First-principles data

- Li5AgSe4 in C2/m: SCAN theoretical electronic band gap 0.00 eV
- Cs2SiAsP in Ima2, orthorhombic: PBEsol+D3 electron effective mass 0.49 m0
- C4H12F4O2S2Sn2 in P-1, at 4.5 GPa: r2SCAN+D3(BJ)-ATM theoretical electronic band gap 4.22 eV
- C18H4I4N4S4 in P-1, triclinic, at 6 GPa: r2SCAN+rVV10 V/N 12.6 Å³/atom
- MgAg5Zn2 in I4/mmm, tetragonal: PET-OMAD-S (machine-learned potential) second-order elastic constant C11 97.43 GPa, second-order elastic constant C12 97.55 GPa, second-order elastic constant C13 95.07 GPa, second-order elastic constant C33 100.5 GPa, second-order elastic constant C44 58.05 GPa
- BaLi2Ga in R-3m, rhombohedral: vdW-DF-C09 second-order elastic constant C13 11.69 GPa, second-order elastic constant C33 30.28 GPa, second-order elastic constant C44 8.17 GPa, Poisson's ratio νH in the Hill approximation 0.305, polycrystalline longitudinal sound velocity 3.182 km s⁻¹, polycrystalline transverse sound velocity 1.684 km s⁻¹
- W2FePt9 in P4/mmm, tetragonal: PET-OMat-S (machine-learned potential) Voigt–Reuss–Hill shear modulus 87.51 GPa, Young's modulus (Voigt–Reuss–Hill average) 233.9 GPa, second-order elastic constant C11 329.7 GPa, second-order elastic constant C12 193.0 GPa, second-order elastic constant C13 197.5 GPa, second-order elastic constant C33 313.2 GPa
- Al5N2P2Sb in R3m, rhombohedral: SevenNet-0 (machine-learned potential) second-order elastic constant C44 26.52 GPa, Poisson's ratio νH in the Hill approximation 0.356, polycrystalline longitudinal sound velocity 5.755 km s⁻¹, polycrystalline transverse sound velocity 2.722 km s⁻¹, Debye temperature derived from elastic moduli 352.1 K
- Sn2Si4C5Ge in Pmm2: PET-OMat-S (machine-learned potential) incompressibility 137 GPa
- Pt3Ag5 in Cmmm: SevenNet-l3i5 (machine-learned potential) (remark: without LO-TO splitting) ω_max(Γ) 164 1/cm
- Cs2SnF6 in Fm-3m, cubic: LDA (remark: doubtful: it includes the strain energy of another functional's geometry) heat of formation -2.94 eV/atom
- MnC4N6 in P42/mnm, tetragonal: SCAN+rVV10 (remark: not the ground state) electron effective mass 1.22 m0
- In9SnBi2 in P4/mmm, +1% biaxial strain in the (001) plane: LDA D(E) averaged from about 0.4 eV below to about 0.4 eV above EF 0.506 states/eV per atom
- LaScOSe2 in P4/nmm, tetragonal, on the lattice of LaInOSe2: MGGAC electron effective mass 0.55 m0
- Ba3SrMg4 in P4/mmm: PBEsol V/N 38.2 Å³/atom
- Ga6AlBN4As4 in P1, +1.5% biaxial strain in the (001) plane: vdW-DF2 (remark: doubtful: the cells may differ in a second way, such as a distortion that only some of them made, so their differences needn't come from the stated change) E(ε) − E(0) 5.609 meV atom⁻¹, mean in-plane stress σ∥ (positive = tensile) 1.704 GPa
- Sr4CaTe5 in R-3m, rhombohedral: r²SCAN theoretical electronic band gap 2.10 eV
- Sn2SiSSe5 in P3m1, trigonal, on the lattice of Sn2GeSSe5: r2SCAN+rVV10 Voigt–Reuss–Hill shear modulus 19.42 GPa, Young's modulus (Voigt–Reuss–Hill average) 48.29 GPa, second-order elastic constant C11 108.1 GPa, second-order elastic constant C12 35.65 GPa, second-order elastic constant C13 10.57 GPa
- LaW2Si2C in P4/mmm, tetragonal: vdW-DF-cx (remark: doubtful: it includes the strain energy of another functional's geometry) heat of formation -0.44 eV/atom
- LuTaO4 in Cmc21, orthorhombic: optPBE-vdW electron effective mass 1.69 m0
- TaNb2Cr4Mo in Pmmm, orthorhombic: N12 theoretical electronic band gap 0.00 eV
- YRuIr in Imma: r²SCAN heat of formation -0.63 eV/atom
- C8H18N2Te4 in C2/m, monoclinic: r2SCAN+D3(BJ) electron effective mass 1.29 m0
- Pt2MnGa in Fm-3m, cubic: PBEsol net magnetic moment μ 1.02 μB/atom